First-principles data

1. Li3MgCd2Te3Br3 (space group Pmn21), Se dopant on a Br site: the study of a defect (r²SCAN, against HSE06's band edges, with one trapped carrier's self-interaction removed) E_f(defect) at EF = (EV + EC)/2 for the most favorable chemical potentials -0.15 eV
2. CdBe4Te5 (space group P-4m2), H interstitial: the study of a defect (r²SCAN+rVV10, against HSE06's band edges) E_f(defect) at EF = (EV + EC)/2 for the most favorable chemical potentials 1.43 eV